Calculated properties

hydroxylated monoclinic HfO2(-111), with 2.3 terminal OH and 2.3 bridging OH per nm², surface Hf atom (bonded to 6 O, and to C of the adsorbate; 1.6 Å below the adsorbate-free surface's top heavy atom) beside the adsorbed product of the step Ni(CO)4 → Ni(CO)3* + CO, coverage 0.76 per nm² | HSE06 ΔSCF on r²SCAN+rVV10 geometries (remark: its lab check passed, but had no case like this; its calibration, in a metal, may not carry over; the product may have lower forms; less sure, as electrons probably drifted into a level that the hole pulls down; less sure for a transition metal in a compound) | EB(Hf 4f7/2) (adsorbate-free surface E_vac = 0, calibrated to one experimental line): 21.48 eV
rutile SnO2 (P42/mnm), In on Sn's site, charge 0, spin 1/2, about Cs symmetry, nucleus: Sn with 6 O at 1.99 to 2.15 Å, 2.15 Å from the atom with the most spin | HSE06 (remark: the isotropic part lacks core polarization) | isotropic component of the tin-119 hyperfine tensor: 115 MHz | ¹¹⁹Sn dipolar hyperfine coupling T (A∥ = a_iso + 2T): 4.57 MHz
Ni(CO)4(a) → Ni(CO)3(a) + CO(a) at the Al-terminated NiAl(100) surface | rev-vdW-DF2 (remark: this method puts whole depositions too far uphill) | surface reaction energy ΔE, each adsorbate in its own cell: -1.05 eV
Zn-substituted perovskite BaZrO3 (1 Zn on Ba sites per 8 formula units), stress-free, space group P1, pseudocubic axes a ≤ b ≤ c | r²SCAN+rVV10 (remark: not checked against measurements; the cell is polar, so this may be a frozen ferroelectric's response; includes local shifts around the defects) | ionic polarisation using formal charges: 15.9 μC/cm²
amorphous gallium zinc oxide with an atomic Ga:Zn ratio of 5:1, O atom (bonded to 3 Ga; 3.73 Å from the defect) at interstitial H (charge +1; as a hydroxyl; nearest metals Ga at 2.4 Å, Zn at 2.5 Å, Zn at 2.5 Å, Ga at 2.6 Å and Ga at 2.8 Å) | HSE06 on r²SCAN geometries (remark: such values missed their lab check; a learned potential made the glass) | oxygen-17 quadrupolar coupling C_Q: 5.49 MHz
hafnium(III) nitride (Fm-3m, no. 225), chlorine interstitial migration, lowest-energy state has Cl occupying a N site with that N displaced, partial pressures of HCl and H2 both 1 bar, assuming dilute solution and no compound | RPBE + harmonic transition-state theory on rescaled r²SCAN geometries and vibrations (remark: not checked against measurements; the small cell strains the interstitial, raising its energy; the small cell strains the saddle, raising its energy) | log₁₀ of the permeability Φ (atoms m⁻¹ s⁻¹) at 100 °C: -119.4 | log₁₀ of the permeability Φ (atoms m⁻¹ s⁻¹) at 400 °C: -58.6 | log₁₀ of the permeability Φ (atoms m⁻¹ s⁻¹) at 800 °C: -30.4
an O vacancy near the interface of HfO2/SiO2 on Si(110), 0.5 Å into the amorphous SiO2 from interface 1, the upper (110) face of Si against SiO2, total charge 0, reaction: Si-Si + H2O → Si-OH + H-Si | HISS (remark: one path at one site in one model; not checked against measurements) | reaction energy, ΔE: -0.73 eV
an α-In2Se3-type monolayer of Al2Te3, in a form that is polar, but stacked as AbBaC, on the polar form's lattice | r²SCAN+rVV10 (remark: not checked against measurements) | energy relative to the polar phase: 2.84 meV per 5-atom cell
hafnium(IV) carbide (Fm-3m, no. 225), vacancy-mediated migration of gallium, substitutional on the Hf site, paired with V_Hf | r²SCAN | gallium Bader net charge in the minimum-energy state: 1.12 e | Ga magnetic moment in the lowest-energy configuration: 0.03 μ_B | relaxation volume in the lowest-energy state: 0.3 Å³ | shortest Ga-C distance in the lowest-energy state: 2.11 Å
the reaction SiH4* → SiH3* + H* on Rh(111) precovered with 1.3 hfac per nm², 1.57 nm² cell, hfac: hexafluoroacetylacetonate | RPBE//rev-vdW-DF2 (remark: not checked against measurements; an adsorbed state may be short-lived; only a state on top of the layer, and a chemisorbed one may have been missed; it may split as it lands) | surface reaction energy ΔE, each adsorbate in its own cell: -2.05 eV
all-amorphous ZrO2-on-Al2O3 stack, O atom (bonded to 3 Zr at 2.00 to 2.21 Å; 4.8 Å from the defect's centre; 2.4 Å into the amorphous ZrO2 from the interface) at interstitial H (charge -1; 4.0 Å into the amorphous ZrO2 from the interface) in a stack | HSE06 ΔSCF (remark: atoms' shifts narrowly missed their lab check; one small model of the interface; includes a wider rearrangement of the stack) | ΔBE (O 1s, same atom, with defect minus without): -0.52 eV
amorphous 10:1:1 indium-gallium-zinc oxide, O atom (bonded to 2 In and 1 Zn; to 3 In and 1 Zn without the defect; 3.00 Å from the defect) at interstitial H (charge +1; as a hydroxyl; nearest metals In at 2.6 Å, In at 2.6 Å, Zn at 2.7 Å, In at 2.8 Å and In at 3.3 Å) | r²SCAN (remark: not checked against measurements; a learned potential made the glass; without the cell's charged background, about 0.2 eV higher per unit of positive charge; with the core hole its sign may differ) | O 1s binding energy shift without final-state effects, relative to the O average in the defect-free film: 0.01 eV | initial-state O 1s core-level shift (CLS) from the same atom's binding energy in the pristine structure: -0.45 eV
(0001)-oriented beta-Si3N4 with surface concentrations of 6.0 NH2/nm2 and 6.0 NH/nm2, reaction N-H* + SiH2(NMe2)2 → N-SiH2(NMe2)* + HNMe2 (first ligand exchange), simulation box cross-sectional area: 1.50 nm2 | HSE06-D3(BJ)//r²SCAN+rVV10 (remark: not checked against measurements) | ΔE_ads of the pre-reaction complex (negative when bound): -0.59 eV | ΔE_rxn (separated reactants → separated products): -0.47 eV | final-state energy with the by-product desorbed, referenced to the isolated reactants (best site found): -0.52 eV | relative energy of the adsorbed product state before desorption (separated reactants = 0): -0.72 eV | energy of desorption of the volatile reaction product: 0.25 eV
clean (100)-oriented TiN surface, Si atom (bonded to 3 H, and to 2 Ti of the surface) of intact adsorbed SiH3, 0.86 nm⁻² coverage | PBEsol ΔSCF on r²SCAN+rVV10 geometries (remark: not checked against measurements) | XPS chemical shift of Si 2p3/2 vs. Si bonded to 4 H in SiH4(g) (adsorbate-free surface work function added): -4.40 eV
Fe monomer on bare MgO(100) | transition-state theory on r²SCAN+rVV10 (remark: this method missed its lab check on barriers) | Γ_hop per path in the easiest direction at 25 °C: 0.014 s⁻¹ | Γ_hop per path in the easiest direction at 100 °C: 9.5 s⁻¹ | Γ_hop per path in the easiest direction at 250 °C: 17000 s⁻¹ | Γ_hop per path in the easiest direction at 400 °C: 1e+06 s⁻¹
Al2SiO5 (amorphous), reaction Al-O + H2 → Al-H + H-O of one molecule with one Al-O bond, transition state, at a typical 1.87 Å Al–O bond, attacked Al bonded to 5 O, leaving O to 4 Al at 84°, 123° and 138° to the bond | r²SCAN+rVV10 (remark: a learned potential made the glass) | Bader charge on the attacked Al atom: 2.46 e | q_Bader(leaving O): -1.54 e | Bader charge of the molecule-derived attacking H: -0.72 e | net Bader charge on the transferring H: 0.60 e
reaction TiBr4* + H* → TiBr3* + HBr* on Al-terminated γ-TiAl(110) precovered with 8.8 H per nm², slab area 1.37 × 10⁻¹⁴ cm² per cell | r²SCAN+rVV10//rev-vdW-DF2 (remark: the same calculation in rev-vdW-DF2 missed its lab check on clean surfaces' barriers; the energy of spin polarization is rev-vdW-DF2's; the layer rearranges into a higher form than its reference, and a lower one may exist; the path's real top is probably higher; only an estimate, as no saddle converged; the slab's lower magnetic state isn't used; the clean surface's value is doubtful) | ΔEa,app (covered − clean), with gas-phase reference states: 1.06 eV
initially clean diamond(100)-(2×1) with symmetric dimers after adsorption of 11.9 Cl atoms per nm², removal of one surface atom as CCl2(g), periodic surface cell, 1.01 nm² in area | HSE06//r²SCAN+rVV10 (remark: not checked against measurements; an upper bound; r2SCAN+rVV10's magnetism here may be an artefact) | energy cost of removal at the easiest site found, with any ligands abstracted from the surface: 4.78 eV
tungsten interstitial in amorphous Si3N4, in the 0 charge state, mean over the most stable site of each cell | r²SCAN (remark: this method missed its lab check; a learned potential made the glass; the guest binds to a flaw of the glass in some cells) | nearest-neighbor distance of W: 2.00 Å
x = 1.75 composition of a-SiOₓ modeled by Si40O70, reaction Si-Si + HBr → Si-Br + H-Si of one molecule with one Si-Si bond, lowest located in a site search for this bond type | r²SCAN on r²SCAN+rVV10 geometries (remark: barely checked against measurements; the glass is a bond-switching model; probably about 0.2 eV too low, to judge by coupled cluster on molecules) | ETS (vs. free gas + empty glass): 1.10 eV
a-In2O3, In atom (neighbours O at 2.06, 2.10, 2.15, 2.17 and 2.18 Å; nearest metal In at 2.93 Å; 2.42 Å from the defect) at an O vacancy (charge +2; the missing O was bonded to 4 In; nearest metals In at 2.4 Å, In at 2.4 Å, In at 2.4 Å, In at 2.5 Å and In at 3.1 Å) | r²SCAN (remark: not checked against measurements; a learned potential made the glass; without the cell's charged background, about 0.2 eV higher per unit of positive charge; with the core hole its sign may differ) | In 1s binding energy shift without final-state effects, relative to the In average in the defect-free film: 0.04 eV | initial-state In 1s core-level shift (CLS) from the same atom's binding energy in the pristine structure: 0.53 eV
wurtzite-phase Al0.67Sc0.33N (0001) layer between two grounded Ru (0001) contacts, 8 cation planes thick, ordered alloy with zigzag chains of the rarer cation, hcp Ru strained to fit the film, abrupt single-domain model, with 1/3 N added for each outermost cation at its top interface, at the top electrode | PBEsol with a finer k-mesh on r²SCAN+rVV10 geometries (remark: the same calculation in r2SCAN+rVV10 missed its lab check; includes any change in the interface's bonding) | electron barrier change ΔΦn upon polarization switching (away from the electrode minus toward it): 0.05 eV
In-doped Σ11 (332)[1-10] symmetric tilt grain boundary in fcc Cu, solute coverage of one atom per 1.20 nm² | r²SCAN (remark: not checked against measurements) | E_seg^FS (substitutional site in bulk Cu → as-cleaved surface site, negative = bound): -1.20 eV
H interstitial near the interfaces of a ZrO2/SiO2/Si(001) gate stack, interface 2 (first one between SiO2 and ZrO2), 0.7 Å into a-SiO2, bonded to 1 O (charge +1) or 1 Zr (charge -1) | HISS (remark: one site in one model; shallow levels aren't counted; its depth differs with its charge) | stable charge state at the Si VBM: 1 e | stable charge state at the Si CBM: -1 e
Sc-doped Σ5 (210)[001] symmetric tilt grain boundary of bcc Mo, solute coverage of one atom per 0.89 nm² | r²SCAN (remark: only its sign was checked against measurements) | change in ideal work of separation per segregant atom, Rice-Wang thermodynamic model, segregant remaining at its as-fractured site (negative if embrittling): -0.58 eV | solute-induced change in work of separation, without solute migration to a more stable surface site: -0.10 J m⁻²
ferroelectric lithium metaniobate (R3c, no. 161), Rh_Nb | DD-RSH-CAM (remark: less sure for a partly filled d or f shell; a charge may not be stable; the carriers may be the host's own) | ε(3+/2+) − Ev: 1.71 eV | Ec − ε(3+/2+): 4.48 eV
O2(ads) → 2 O(ads) on Ru(0001) covered with 5.9 CH3 nm⁻², slab area 1.02 × 10⁻¹⁴ cm² per cell | RPBE//rev-vdW-DF2 (remark: any barrier to entering the layer is left out) | transition-state energy relative to the gas-phase reactant: -1.52 eV
amorphous 3:1:2 indium-gallium-zinc oxide, In atom (bonded to 6 O; 3.96 Å from the defect) at interstitial H (charge -1; as a hydroxyl; nearest metals Ga at 2.4 Å, Ga at 2.5 Å, In at 2.6 Å, In at 2.7 Å and Zn at 3.2 Å) | r²SCAN (remark: such values missed their lab check, which had only other elements; a learned potential made the glass; it may ionize in a larger cell; metals trap two of the electrons, and in HSE06 such forms are almost never as stable as charge +1; the sign means little, as η is near 1) | ¹¹⁵In quadrupolar coupling constant C_Q: 164 MHz | EFG asymmetry parameter η: 0.90
α-gallium mononitride, O_N-Fe_Ga associate, charge 0, spin 2, about Cs symmetry, nucleus: Fe with 3 N at 1.98 to 2.07 Å and 1 O at 2.20 Å, part of the defect and with the most spin | DD-PBE0 on HSE06 geometries | N↑ − N↓ in the atom's Voronoi cell: 3.610 electrons
α-cristobalite SiO2(101) surface with 4.9 single silanol groups per nm², surface O atom (bonded to H and Si, and to Mg of the adsorbate; 0.5 Å below the adsorbate-free surface's top heavy atom) beside the adsorbed product of the step O-Mg(EtCp)* + O3 → O-Mg(EtCpO3)* (earlier: Mg(EtCp)2 binds at O-H and loses EtCp as EtCpH), 0.61 nm⁻² coverage | r²SCAN+rVV10 (remark: the product may have lower forms) | interatomic distance between bonded O and H atoms: 1.02 Å | interatomic distance between bonded O and Si atoms: 1.65 Å | length of the O-Mg bond to the adsorbed species: 2.19 Å
adsorption structure of CF2 on bare, non-hydroxylated α-Al2O3(1-102), coverage 0.82 per nm², reacted: split into CF (on Al and O) and F (on Al), 1 C-F bond opened | ωB97M-V//r²SCAN+rVV10 (remark: not checked against measurements; other products may be lower) | reaction energy for chemisorption from the gas, with reaction at the surface (negative = exothermic): -3.64 eV
zircon-type ZrSiO4, Va_O-N_O associate, charge +2, spin 1/2, about Cs symmetry, nucleus: O with 1 Si at 1.63 Å and 2 Zr at 2.15 to 2.21 Å, 2.97 Å from the atom with the most spin, mean of 2 alike | DD-PBE0 on HSE06 geometries | a_iso(¹⁷O): -1.43 MHz | ¹⁷O dipolar hyperfine coupling T (A∥ = a_iso + 2T): -1.16 MHz | N↑ − N↓ in the atom's Voronoi cell: 0.005 electrons